DFT results

Task: estimate the PBEsol+DMFT result for WNi₂Au (P4/mmm, #123) (same cell size and shape as WNi₂Cu).
Answer: maximum dynamically screened moment of a d shell in the paramagnetic state 0.047 μ_B, maximum equal-time d-shell moment 1.015 μ_B and quasiparticle mass renormalisation 1.175

Q: What does PBEsol+DMFT give for Ti₂PtAl₃ (Cmmm, #65)?
A: The maximum dynamically screened moment of a d shell in the paramagnetic state is 0.278 μ_B, the maximum equal-time d-shell moment is 1.647 μ_B and the quasiparticle mass renormalisation is 1.248.

Task: estimate the PBEsol+DMFT result for ZrPtPdZn (F4̄3m, #216).
Answer: maximum dynamically screened moment of a d shell in the paramagnetic state 0.023 μ_B, maximum equal-time d-shell moment 0.729 μ_B and quasiparticle mass renormalisation 1.006

Q: What does PBEsol+DMFT give for orthorhombic VIr?
A: The maximum dynamically screened moment of a d shell in the paramagnetic state is 0.295 μ_B, the maximum equal-time d-shell moment is 1.839 μ_B and the quasiparticle mass renormalisation is 1.336.

Q: What does PBEsol+DMFT give for CsNaMoCl₆ (P312, #149) (-2.4% equibiaxial strain in (0001))?
A: The maximum dynamically screened moment of a d shell in the paramagnetic state is 1.864 μ_B and the maximum equal-time d-shell moment is 2.257 μ_B.

Task: estimate the PBEsol+DMFT result for BaMn₂PAs (I4mm, #107).
Answer: maximum dynamically screened moment of a d shell in the paramagnetic state 1.895 μ_B and maximum equal-time d-shell moment 2.608 μ_B

Q: What does PBEsol+DMFT give for Ni₅Cu (P4/mmm, #123) (same cell size and shape as Ni₅Ag)?
A: The maximum dynamically screened moment of a d shell in the paramagnetic state is 0.392 μ_B, the maximum equal-time d-shell moment is 1.048 μ_B and the quasiparticle mass renormalisation is 2.602.

Task: estimate the PBEsol+DMFT result for rutile VO2 (P42/mnm) (at 2.5 GPa).
Answer: maximum dynamically screened moment of a d shell in the paramagnetic state 0.633 μ_B, maximum equal-time d-shell moment 1.570 μ_B and quasiparticle mass renormalisation 1.998

Q: What does PBEsol+DMFT give for ZrNi2Si2 (I4/mmm)?
A: The maximum dynamically screened moment of a d shell in the paramagnetic state is 0.060 μ_B, the maximum equal-time d-shell moment is 0.966 μ_B and the quasiparticle mass renormalisation is 1.143.

Q: What does PBEsol+DMFT give for TiAuIn (F4̄3m, #216) (+1% equibiaxial strain in (001))?
A: The maximum dynamically screened moment of a d shell in the paramagnetic state is 0.000 μ_B and the maximum equal-time d-shell moment is 1.666 μ_B.

Q: What does PBEsol+DMFT give for RuW2AlN4 (P3m1)?
A: The maximum dynamically screened moment of a d shell in the paramagnetic state is 0.035 μ_B, the maximum equal-time d-shell moment is 1.514 μ_B and the quasiparticle mass renormalisation is 1.018.

Task: estimate the PBEsol+DMFT result for YCo₂Sn (I4/mmm, #139) (same cell size and shape as YRh₂Sn).
Answer: maximum dynamically screened moment of a d shell in the paramagnetic state 0.706 μ_B, maximum equal-time d-shell moment 1.543 μ_B and quasiparticle mass renormalisation 2.628

Task: estimate the PBEsol+DMFT result for Co₂Sn₃ (P3̄m1, #164) (same cell size and shape as Co₂In₃).
Answer: maximum dynamically screened moment of a d shell in the paramagnetic state 0.122 μ_B, maximum equal-time d-shell moment 1.350 μ_B and quasiparticle mass renormalisation 1.336

Task: estimate the PBEsol+DMFT result for Rh2FeGa (P4/mmm).
Answer: maximum dynamically screened moment of a d shell in the paramagnetic state 2.889 μ_B and maximum equal-time d-shell moment 3.034 μ_B

Q: What does PBEsol+DMFT give for MnO (P6₃mc, #186) (remark: not the ground state)?
A: The maximum dynamically screened moment of a d shell in the paramagnetic state is 4.826 μ_B and the maximum equal-time d-shell moment is 4.844 μ_B.

Task: estimate the PBEsol+DMFT result for YNb2B6 (P6/mmm).
Answer: maximum dynamically screened moment of a d shell in the paramagnetic state 0.011 μ_B, maximum equal-time d-shell moment 1.677 μ_B and quasiparticle mass renormalisation 1.059

Q: What does PBEsol+DMFT give for RhPt₂Ga₂ (P3̄m1, #164)?
A: The maximum dynamically screened moment of a d shell in the paramagnetic state is 0.013 μ_B, the maximum equal-time d-shell moment is 1.145 μ_B and the quasiparticle mass renormalisation is 1.048.

Task: estimate the PBEsol+DMFT result for Fe2Pd3Zn (P4/mmm).
Answer: maximum dynamically screened moment of a d shell in the paramagnetic state 2.821 μ_B and maximum equal-time d-shell moment 2.945 μ_B

Task: estimate the PBEsol+DMFT result for Nb₆PtGa (Pm3̄, #200).
Answer: maximum dynamically screened moment of a d shell in the paramagnetic state 0.191 μ_B, maximum equal-time d-shell moment 1.741 μ_B and quasiparticle mass renormalisation 1.139

Q: What does PBEsol+DMFT give for Rh₂In₂Sn (P3̄m1, #164)?
A: The maximum dynamically screened moment of a d shell in the paramagnetic state is 0.049 μ_B, the maximum equal-time d-shell moment is 1.133 μ_B and the quasiparticle mass renormalisation is 1.078.

Task: estimate the PBEsol+DMFT result for Pd₄Ni (I4/mmm, #139).
Answer: maximum dynamically screened moment of a d shell in the paramagnetic state 0.668 μ_B, maximum equal-time d-shell moment 1.073 μ_B and quasiparticle mass renormalisation 1.620

Task: estimate the PBEsol+DMFT result for HfTi2SiC4 (P3m1) (+1.6% biaxial strain in the (0001) plane, other dimensions held).
Answer: maximum dynamically screened moment of a d shell in the paramagnetic state 0.000 μ_B and maximum equal-time d-shell moment 1.474 μ_B

Q: What does PBEsol+DMFT give for MnRh₂Al₃ (P4/mmm, #123) (-0.75% equibiaxial strain in (001))?
A: The maximum dynamically screened moment of a d shell in the paramagnetic state is 2.452 μ_B and the maximum equal-time d-shell moment is 2.886 μ_B.

Q: What does PBEsol+DMFT give for YCoC₂ (Amm2, #38)?
A: The maximum dynamically screened moment of a d shell in the paramagnetic state is 0.147 μ_B, the maximum equal-time d-shell moment is 1.426 μ_B and the quasiparticle mass renormalisation is 1.266.

Task: estimate the PBEsol+DMFT result for delta′-NbN.
Answer: maximum dynamically screened moment of a d shell in the paramagnetic state 0.000 μ_B, maximum equal-time d-shell moment 1.565 μ_B and quasiparticle mass renormalisation 1.072

Task: estimate the PBEsol+DMFT result for TiAu2 (I4/mmm).
Answer: maximum dynamically screened moment of a d shell in the paramagnetic state 0.408 μ_B, maximum equal-time d-shell moment 1.687 μ_B and quasiparticle mass renormalisation 1.460

Q: What does PBEsol+DMFT give for MoPt2-type VPt₂ (Immm, #71)?
A: The maximum dynamically screened moment of a d shell in the paramagnetic state is 0.299 μ_B, the maximum equal-time d-shell moment is 1.912 μ_B and the quasiparticle mass renormalisation is 1.266.

Q: What does PBEsol+DMFT give for V₂SnWS₈ (Pmm2, #25)?
A: The maximum dynamically screened moment of a d shell in the paramagnetic state is 0.921 μ_B, the maximum equal-time d-shell moment is 1.926 μ_B and the quasiparticle mass renormalisation is 1.854.

Q: What does PBEsol+DMFT give for TaIrCoAl (R3m, #160)?
A: The maximum dynamically screened moment of a d shell in the paramagnetic state is 1.602 μ_B and the maximum equal-time d-shell moment is 1.887 μ_B.

Q: What does PBEsol+DMFT give for AlRuGa (Cmcm, #63)?
A: The maximum dynamically screened moment of a d shell in the paramagnetic state is 0.054 μ_B, the maximum equal-time d-shell moment is 1.418 μ_B and the quasiparticle mass renormalisation is 1.118.

Q: What does PBEsol+DMFT give for FeNi2Te3 (R-3c)?
A: The maximum dynamically screened moment of a d shell in the paramagnetic state is 1.937 μ_B, the maximum equal-time d-shell moment is 2.382 μ_B and the quasiparticle mass renormalisation is 2.882.

Q: What does PBEsol+DMFT give for D019 MoIr₃?
A: The maximum dynamically screened moment of a d shell in the paramagnetic state is 0.077 μ_B, the maximum equal-time d-shell moment is 1.758 μ_B and the quasiparticle mass renormalisation is 1.034.